Computed values

When a neutral vacant Mg site (Va_Mg) (site 1 of 3) in orthorhombic Mg5Pt6Al (Immm, orthorhombic) (24-atom supercell) is calculated with DFT (r2SCAN), the near-Fermi-level density of states (DOS, window half-width ≈ 0.4 eV) is 0.222 states/eV per atom. When a neutral Mg vacancy (next to 2 La, 10 Mg and 2 Sc) in Mg6LaSc (P4/mmm) (32-atom cell, from the pure elements) is calculated with DFT (PBEsol), the energy of formation is 1.1 eV. When a neutral Mn-on-As antisite defect (Mn_As) in tetragonal CsMnAs (P4/nmm, tetragonal) (vs. pure elements, 24 atoms/cell) is calculated with DFT (PBEsol) (remark: doubtful: this method may have relaxed the cell to another structure than the given one), the energy of formation is 4.5 eV. We ran PET-MAD-S 1.6 (machine-learned potential) on monoclinic ordered In0.6Al0.4P (C2/m, monoclinic) and found that its formation energy from the elements is -0.2 eV per atom. When Zn substituting for Mg in SrMg4La (F-43m) (1 in 16) is calculated with DFT (r2SCAN), the a is 8.876 Å, the ⟨d⟩ from the doped site to its 6 NNs is 3.072 Å and the lattice volume change on a per-atom basis is -2.094 %. When monoclinic W3MoS4Te4 (Cm, monoclinic) is calculated with DFT-LDA (remark: doubtful: it includes the strain energy of another functional's geometry), the formation energy from the elements is -0.6 eV per atom. When a Cl dopant on a S site (Cl_S) (site 1 of 2) in monoclinic MgCu2SiS3Se (Cm, monoclinic) (on 1 of 15 sublattice sites) is calculated with MACE-MPA-0+D3(BJ) (machine-learned potential), the substitutional energy is 0.5 eV. We ran hybrid DFT (HSE06) on a Hg dopant on an Al site (Hg_Al) in tetragonal In2GaAlP4 (I-42m, tetragonal) (on 1 of 4 sublattice sites) and found that its computed maximum bandgap in the neighbourhood of the Fermi energy is 1.814 eV and its computed gap between the highest occupied and lowest unoccupied levels is 0.000 eV. In experiments on undoped Al0.25Ga0.25In0.5P (alloy, F-43m), the band gap is 2.25 eV (disordered alloy, at direct-indirect crossover composition). When a Be dopant on a Sn site (Be_Sn) in ilmenite-type zinc tin trioxide (R-3, rhombohedral) (on 1 of 8 sublattice sites) is calculated with PBEsol+SOC, the total magnetic moment per cell is 1.998 μB, the largest atomic spin magnetic moment is 0.252 μB and the magnitude of the largest atomic orbital magnetic moment is 0.008 μB. We ran OFR2 on a neutral vacant N site (Va_N) in rhombohedral Zr4C2NO (R-3m, rhombohedral) (vs. pure elements, 32 atoms/cell) (remark: doubtful: it includes the strain energy of another functional's geometry) and found that its energy of formation is 3.3 eV. When a neutral Nb-on-In antisite in NbV4In (F-43m) (24-atom cell, from the pure elements) is calculated with hybrid DFT (HSE06) (remark: doubtful: it includes the strain energy of another functional's geometry), the energy of formation is -0.6 eV. We ran DFT (PBEsol) on Y substituting for Nb (7-fold site) in Nb5Se4 (I4/m) (1 in 15) and found that its near-Fermi-level density of states (DOS, window half-width ≈ 0.4 eV) is 0.520 states/eV per atom. When Ta2Nb7 (C2/m) is calculated with hybrid DFT (HSE06), the computed energy band gap is 0.0 eV. We ran DFT (r2SCAN) on a neutral Al-on-As antisite defect (Al_As) (site 2 of 2) in orthorhombic Al7As4Sb3 (Imm2, orthorhombic) (28-atom supercell) and found that its mean outward NN displacement Δr around the defect is 0.088 Å and its largest displacement magnitude among host-lattice atoms is 0.178 Å. When a sheet of tetragonal Nb5Se2 (I4/mmm, tetragonal) (2-layer slab) is calculated with HSE06+D3(BJ), the vacuum work function is 4.1 eV. We ran hybrid DFT (HSE06) on C substituting for O (site 2 of 4) in CaGa4O7 (C2/c) (7.14% C) and found that its computed maximum bandgap in the neighbourhood of the Fermi energy is 3.313 eV, its computed gap between the highest occupied and lowest unoccupied levels is 3.313 eV and its total magnetic moment per cell is 2 μB.